{"formula": "Mg₃HfTi₂Cu₆", "sg": "No. 65", "xc": "PBEsol", "mean atomic volume [Å3/atom]": 15.1}